When Al₂Ba₃Cu₄ (space group C2/m) is calculated with r²SCAN, the unscreened free-carrier plasma energy ħω_p is 3.05 eV, the smallest eigenvalue of the unscreened plasma frequency tensor is 1.56 eV, the energy of the lowest plasmon mode is 9.07 eV, the Q_LSP (−ε′/ε″) at 633 nm is 0.46, the fraction of incident sunlight absorbed by an opaque specimen is 40 % and the visible light transmittance of a 10 nm film is 39 %.